DFT results

compound  space group  system  method  calculated energy gap [eV]
α-NaFeO2-type SrHfN$_2$  -  -  hybrid DFT (HSE06)  1.17
Y$_6$ZnAg  I4/mmm, #139  -  MS-B86bl  0.00
lithium iridium selenide (LiIrSe2)  R-3m  with the lattice vectors of LiIrS2  DFT (r2SCAN)  0.80
AuPS$_2$  Cm, #8  +2.4% strain along the [001] axis, no transverse cell relaxation  r2SCAN+D4  0.58
MoPt2-type VNi$_2$  -  -0.8% (010) biaxial strain  OFR2  0.00
Pb$_3$Zn$_2$SeTe$_4$  R3m, #160  -  hybrid DFT (HSE06)  0.00
Zn$_2$LaSi$_2$  P4/mmm, #123  -  DFT (LDA)  0.00
ZnAlBS4  I-4  -  B1WC  4.04
AlGa$_2$NAs$_2$  Imm2, #44  +2.25% strain along the [100] axis, no transverse cell relaxation  DFT-PBEsol  0.00
Ga$_3$Al$_4$P$_3$As$_4$  R3m, #160  -  HSE12s  1.88
AuAgCl$_6$  P312, #149  +1.12% shear, axes [0001] and [1$\bar{1}$00]  PBE0  1.48
Hf$_2$Se$_4$Br$_3$Cl  P1, #1  -  vdW-DF-cx  1.40